Calculated properties

When NbCrSi (P-62m) is calculated with DFT (PBEsol), the calculated band gap is 0.0 eV.
When the (100) surface of IrLa3Pt (No. 12) (14.2 Å thick layer) is calculated with r2SCAN+SOC, the E_vac − EF is 2.6 eV.
When substitutional Sr on the Rb site in Au3Bi2Na2Rb (No. 166) (on 1 of 4 sublattice sites) is calculated with hybrid DFT (HSE06) (remark: doubtful: it includes the strain energy of another functional's geometry), the ΔE_sub is -0.4 eV.
We ran DFT (PBEsol) on the (100) surface of Al8In (No. 139) (17.6 Å thick layer) and found that its electronic density of states near the Fermi level (within about 0.2 eV) is 0.418 states/eV per atom.